First-principles data

formula  space group  system  functional  median energy of the optical transitions [eV]  energy relative to the unstrained cell [meV/atom]  mean in-plane stress, positive in tension [GPa]
monoclinic GeO₂Sn  Pc  +1% biaxial strain parallel to (010), zero out-of-plane strain  r²SCAN+rVV10  5.024  0.362  0.692
BaCaAl4O8  Pm  -0.75% biaxial strain in the (100) plane  DFT-PBEsol  11.12  1.241  -2.090